Computed values

compound & space group & case & functional & remark & result \\
\hline
amorphous Al2O3 with 7.2 OH per nm² & - & B atom (bonded to 3 C, and to O of the surface) of intact adsorbed BMe3, coverage 0.90 per nm² & r2SCAN ΔSCF on r2SCAN+rVV10 geometries & its lab check passed, but had no case like this; one small patch, and a learned potential made the glass; the surface is metastable, as it has a lower form & B 1s core-level binding energy (CLBE, from the surface's pre-adsorption vacuum level, aligned to one measured peak) 193.83 eV \\
Sb in place of one Si atom in the top plane of the Ru/Si-terminated CsCl-type RuSi(110) surface & - & Sb relaxes off the site & rev-vdW-DF2 & - & height of Sb relative to the top atomic plane of the clean surface 0.86 Å; displacement Δr of Sb from its nominal lattice site 0.86 Å; distance from the antimony atom to its nearest ruthenium neighbor 2.75 Å; distance from the antimony atom to its nearest silicon neighbor 3.05 Å; Bader charge of the antimony atom 0.26 e; maximum host-atom displacement 0.08 Å \\
restructured bare (0001)-oriented beta-Si₃N₄ surface after exchanging 1.3 × 10¹⁴ N atoms/cm² for 3 Cl apiece & - & 1.50 nm² cell & r2SCAN+rVV10 & a rebuilt layer, which a real surface needn't reach & Q_Bader (mean, before modification) of surface Si that ends up bonded to 1 added Cl 3.09 e; average Bader charge on surface Si atoms with 1 added Cl, after surface modification 3.16 e; average backbond length to N before the modification for surface Si bound to 1 of the added Cl (intact backbonds only) 1.771 Å; average backbond length to N after the modification for surface Si bound to 1 of the added Cl (intact backbonds only) 1.728 Å \\
the gas-phase dissociative electron attachment e⁻ + YCl2(OiPr) → YCl(OiPr)⁻ + Cl & - & - & ωB97M-V//ωB97X-D3(BJ) & not checked against measurements & thermodynamic threshold energy at 0 K 4.24 eV \\
pair of neutral V and Ga atoms in vacuum & - & lowest electronic state found, classical scattering by the repulsive part of the potential, by centre-of-mass energy & scalar-relativistic LDA & not checked against measurements & transport cross-section σtr at E = 100 eV 3.53 Å²; transport cross-section σtr at E = 300 eV 2.13 Å²; transport cross-section σtr at E = 1000 eV 1.09 Å²; transport cross-section σtr at E = 3000 eV 0.563 Å² \\
bare Pt(111) & - & reaction RuCpEt(CO)2 → C9H9O2Ru* + H* (by C-H scission; RuCpEt(CO)2 = dicarbonyl(cyclopentadienyl)(ethyl)ruthenium), 1.07 nm² cell & rev-vdW-DF2//r2SCAN+rVV10 & not checked against measurements; its electronic state is in doubt & reaction energy to the adsorbed products, relative to the separated reactants -1.99 eV \\
ruthenium aluminide (RuAl) & Pm3̄m, No. 221 & self-supporting film (orientation (110), thickness 1.05 nm), 5 atomic layers, with 7.9 H atoms/nm² adsorbed in an ordered layer on the top face, 300 K, current along [001] & r2SCAN & not checked against measurements; magnetic here, unlike the bulk, perhaps spuriously; functionals differ widely on its moments & width-normalized ballistic conductance at ΔEF = -0.2 eV 14.9 G₀/nm; width-normalized ballistic conductance at ΔEF = -0.1 eV 13.9 G₀/nm; width-normalized ballistic conductance at ΔEF = +0.1 eV 13.3 G₀/nm; width-normalized ballistic conductance at ΔEF = +0.2 eV 13.1 G₀/nm \\
(100) silicon with a 2×1 dimer reconstruction and every dimer atom singly H-terminated & - & etch step (*Si)2(*SiH)SiBr + H2O(g) → (*Si)2SiBr(OH) + *SiH2 (H2O breaking the Si-Si dimer bond), 1.18 nm² cell & transition-state theory on r2SCAN+rVV10 & this method missed its lab check on barriers & log10 of the rate of passage through the TS in s⁻¹ per free site from the gas-phase reactant at 1 Torr and 25 °C -17.5; log10 of the rate of passage through the TS in s⁻¹ per free site from the gas-phase reactant at 1 Torr and 250 °C -9.1; log10 of the rate of passage through the TS in s⁻¹ per free site from the gas-phase reactant at 1 Torr and 600 °C -4.4; log₁₀ of the surface reaction rate constant k (s⁻¹) from the adsorbed state at 25 °C -12.4; log₁₀ of the surface reaction rate constant k (s⁻¹) from the adsorbed state at 250 °C -2.2; log₁₀ of the surface reaction rate constant k (s⁻¹) from the adsorbed state at 600 °C 3.1 \\
gaseous GeCl3(NC4H8) & - & name: trichloro(pyrrolidino)germane & ωB97X-D3(BJ) & - & largest chlorine–germanium–nitrogen bond angle 113 degrees \\
amorphous gallium zinc oxide with an atomic Ga:Zn ratio of 5:1 & - & O atom (bonded to 4 Ga; 3.92 Å from the defect) at interstitial H (charge -1; as H on metal; nearest metals Ga at 1.7 Å, Ga at 2.0 Å, Ga at 2.5 Å, Zn at 2.9 Å and Ga at 3.1 Å) & HSE06 on r2SCAN geometries & such values missed their lab check; a learned potential made the glass; usually not the lowest form at this charge & ¹⁷O NMR quadrupolar coupling parameter C_Q 3.60 MHz \\
clean Ru(0001) vs. SiOCH modelled as methylated a-SiO₂ with 2.8 Si-CH₃/nm² and 1.4 OH/nm² & - & initial uptake of bis(acetylacetonato)dicarbonylruthenium after the inhibitor (dimethylamino)trimethylsilane (100 Pa; a layer with a one-molecule gap in each cell wherever it stays, which leaves SiOCH with none), precursor at 10 Pa & transition-state theory on rev-vdW-DF2//r2SCAN+rVV10 (no better than guessing on published processes) & this method missed its lab check on sticking probabilities; first steps on ideal surfaces, not a film's selectivity; one patch of a glass that a learned potential made; the slab may have a lower form; this approach missed its lab check on selectivity; uptake on Ru(0001) may be too high & log10 of the relative uptake rate on Ru(0001) versus SiOCH at 150 °C 12.4; log10 of the relative uptake rate on Ru(0001) versus SiOCH at 250 °C 11.4; log10 of the relative uptake rate on Ru(0001) versus SiOCH at 350 °C 10.7 \\
CH₃CHNCH₃* → CH₃CNCH₃* + H* on Al/Ir-terminated IrAl(110) & - & - & harmonic transition-state theory on rev-vdW-DF2 & this method missed its lab check on barriers & log10 of the forward rate constant in s⁻¹ at 200 °C 9.3; log10 of the forward rate constant in s⁻¹ at 300 °C 10.1; log10 of the forward rate constant in s⁻¹ at 400 °C 10.7; common logarithm of the rate constant of the back reaction in s⁻¹ per site, at 300 °C and unit coverages 2.4; reactive sticking coefficient at 300 °C (log10) 0.0 \\
O_Si defect 3.1 Å beneath the Ni-terminated (100) surface of δ-Ni₂Si & - & axes b < a < c, O relaxes off the site & rev-vdW-DF2 & this method missed its lab check on pure metals & seg. energy (ref. like site at depth 3.5 Å, negative favors this site) -0.07 eV \\
CH₂CH(CH₂)O* + O* → CH₂CH(CH)O* + OH* on Ir(111) & - & - & rev-vdW-DF2 & this method missed its lab check & ΔE‡ from the separately adsorbed reactants 1.30 eV \\
N_O in amorphous In-Zn oxide (In:Zn = 1:2) & - & at an O site originally bonded to In at 2.11 Å, In at 2.13 Å, In at 2.26 Å, In at 2.32 Å, Fermi level at the conduction band minimum, against ½N2 and ½O2 & HISS & a learned potential made the glass; not checked against measurements, and a related check on crystals missed; one site in one model & formation energy in charge state -1 3.55 eV \\
the gas-phase dissociative electron attachment e⁻ + CHFBr2 → CHFBr + Br⁻ & - & - & PBE0-D3(BJ)//ωB97X-D3(BJ) & not checked against measurements & thermodynamic threshold energy at 0 K -0.55 eV \\
pair of neutral Br and Hf atoms in vacuum & - & lowest electronic state found, relative to the separate atoms & scalar-relativistic PBE0 & not checked against measurements & interaction energy at a separation of 0.35 Å 8632.6 eV; interaction energy at a separation of 0.4 Å 5870.4 eV; interaction energy at a separation of 0.45 Å 4132.0 eV; interaction energy at a separation of 0.5 Å 2973.6 eV; interaction energy at a separation of 0.6 Å 1562.6 eV; interaction energy at a separation of 0.7 Å 866.3 eV \\
amorphous 5:1:3 indium-gallium-zinc oxide & - & O atom (bonded to 3 In and 1 Zn; 2.80 Å from the defect) at an O vacancy holding one H (charge +1; as H on metal; the missing O was bonded to 3 In and 1 Zn; nearest metals In at 2.0 Å, In at 2.2 Å, Zn at 2.2 Å, In at 2.7 Å and In at 3.5 Å) & r2SCAN & such values missed their lab check; a learned potential made the glass; the sign means little, as η is near 1 & ¹⁷O NMR quadrupolar coupling parameter C_Q 1.32 MHz; asymmetry ηQ of the quadrupole coupling tensor 0.94 \\
melt-quenched amorphous InGaZnO₄ (quench rate 270 K/ps) & - & O atom (bonded to 2 In and 1 Zn; 3.57 Å from the defect) at interstitial H (charge -1; as a hydroxyl; nearest metals Ga at 2.5 Å, Zn at 2.6 Å, Ga at 2.6 Å, In at 2.8 Å and Ga at 3.0 Å) & HSE06 on r2SCAN geometries & such values missed their lab check; a learned potential made the glass; metals trap two of the electrons, and in HSE06 such forms are almost never as stable as charge +1; includes a lasting rearrangement of the glass & ¹⁷O NMR quadrupolar coupling parameter C_Q 6.16 MHz \\
SiO2 on Si(001) (model 2) & - & Si dangling bond (backed by three Si, a centre of the Pb family) near the interface, 1.2 Å into the Si from interface 2, total charge 0, reaction: Si-H + H2O → Si-OH + H2 & HISS & one path at one site in one model; not checked against measurements & initial state (IS) energy with the noninteracting neutral passivated defect and H₂O gas molecule as the reference 0.47 eV; ΔE of the final state (reference: passivated site alone at q = 0 and free H₂O) 0.23 eV \\
diamond-cubic germanium & - & N_Ge-V_Ge, net spin 0 μB at charge -1 and 1 μB at charge -2 & DD-r2SCAN & the spin is unsure; depends on the cell's size; such values missed their lab check & full width at half maximum of the emission band at 0 K for electron capture at charge -1 0.07 eV; emission bandwidth at 0 K for hole capture by a center of charge -2 0.04 eV \\
amorphous indium gallium oxide with an atomic In:Ga ratio of 2:1 & - & In atom (neighbours O at 2.09, 2.13, 2.15 and 2.15 Å; H at 1.83 Å; nearest metal Ga at 3.25 Å; 1.83 Å from the defect) at an O vacancy holding one H (charge +1; as H on metal; the missing O was bonded to 2 In and 1 Ga; nearest metals Ga at 1.9 Å, In at 2.0 Å, In at 2.1 Å, Ga at 3.4 Å and In at 3.6 Å) & r2SCAN & not checked against measurements; a learned potential made the glass; without the cell's charged background, about 0.2 eV higher per unit of positive charge; with the core hole its sign may differ & ΔEB(In 1s, initial state) with respect to the pristine-film In average 0.23 eV; ΔEB(In 1s, initial state) with respect to the same site in the defect-free cell 0.55 eV \\
(100)-(2×1) Si₀.₅Ge₀.₅ with one H on each dimer atom & - & etch step (*Si)2(*SiH)GeH + H(g) → (*Si)(*SiH)GeH2 + *Si• (H• breaking the Ge-Si back bond, from the Ge side), at a site where one Ge atom starts bonded to H at 1.54, Si at 2.40, Si at 2.41, Si at 2.44 Å, 1.22 nm² cell & HSE06-D3(BJ)//r2SCAN+rVV10 & not checked against measurements; one random arrangement of the alloy & reaction energy with the separated reactants as the zero of energy -0.82 eV \\
gas-phase reaction Sn(iBu)4 → Sn(iBu)3 + iBu & - & - & a collision-limit estimate on ωB97M(2)//PBE0-D3(BJ) & not checked against measurements & log10 of the upper limit to the high-pressure-limit rate constant (s⁻¹) at 200 °C -10.9; log10 of the upper limit to the high-pressure-limit rate constant (s⁻¹) at 300 °C -5.3; log10 of the upper limit to the high-pressure-limit rate constant (s⁻¹) at 400 °C -1.3 \\
surface reaction CNH₂(ads) → NH₂(ads) + C(ads) on Si-terminated PtSi(011) (lattice constants b < a < c) & - & - & optB88-vdW//rev-vdW-DF2 & not checked against measurements; the surface itself rearranges & surface reaction energy ΔE, each adsorbate in its own cell 0.26 eV \\
AlN & P63mc & ordered alloy with B on 1 of 4 Al sites, wurtzite structure, neutral Al3BN4 cell of symmetry P3m1, B fills whole (0001) planes, in tension along [0001], other stresses relaxed & RPBE & - & σ_true (tension, ε = 15%) 44.2 GPa; σ_true (tension, ε = 16.2%) 43.9 GPa; σ_true (tension, ε = 17.5%) 42.4 GPa \\
gas-phase reaction Al(CH3CH(CH2)CH3)2I → AlH(CH3CH(CH2)CH3)I + CH3C(CH2)CH3 & - & - & r2SCAN-D4//PBE0-D3(BJ) & the same calculation in ωB97M-V missed its lab check on main-group barriers; the saddle lies below the separated products & enthalpy barrier at 298 K for one step 88.5 kJ mol⁻¹ \\
scission of the Si-N bond of Si(OH)₃-NHSi(OH)₃ (a Si3N4 model cluster) by OH⁻ in aqueous solution & - & 3 further explicit waters, etchant at 1 mol/L, associative path & r2SCAN-D4/SMD//B3LYP-D4 & this method missed its lab check & relative Gibbs energy of the post-reaction complex (25 °C, separated reactants as zero) -73.2 kJ mol⁻¹ \\
tetragonal (P42/nmc) ZrO2 with Ce on 6.25% of the cation sites & - & clamped to the polar phase's (111) plane at +1% biaxial strain, in its own lowest orientation, one quasi-random Zr30Ce2O64 cell & LDA & not checked against measurements & ⟨ε∞⟩ 5.73 \\
rhodium (Rh) & Fm3̄m, No. 225 & Re_Rh at the (111) CTB & RPBE on r2SCAN geometries & not checked against measurements & segregation energy at the site closest to the fault plane (negative = bound) -0.057 eV; minimum segregation energy among sites near the fault, negative if attractive -0.062 eV \\
N at the coincidence interface of Rh(111) with TiN(001) & - & one solute atom per 1.00 nm², matched at 16:11 surface cells, rotated by 4.3°, TiN strained by 2.4% and -0.8% & RPBE & not checked against measurements; an idealized interface, with no sites tried inside the TiN & E_seg,min (from a bulk Rh interstitial site, negative if bound) -0.92 eV \\
reaction ZrCpCl* → ZrCl* + (Cp)* on Si-terminated ZrSi2(021) (axes c < a < b) & - & - & optB88-vdW//rev-vdW-DF2 & this method puts whole depositions too far uphill & surface reaction energy ΔE, each adsorbate in its own cell 1.05 eV \\